r²SCAN gives Cr$_2$Ir (Cmcm) (under +2.25% shear between [100] and [010]) (remark: without LO-TO splitting) a highest zone-center phonon of 279 cm⁻¹.
PET-MAD-S 1.6 (machine-learned potential) predicts that Ca$_2$Zn$_5$O$_7$ (R3m) (remark: without LO-TO splitting) has a highest zone-center phonon of 628 cm⁻¹.
HSE06 predicts that Hf$_3$Fe$_2$Ni (P4/mmm) (uniaxially strained by +2% along [100]) (remark: without LO-TO splitting) has a highest zone-center phonon of 247 cm⁻¹.
PBEsol predicts that Mg$_2$ZnAs$_2$ (P3m1) (remark: without LO-TO splitting) has a highest zone-center phonon of 302 cm⁻¹.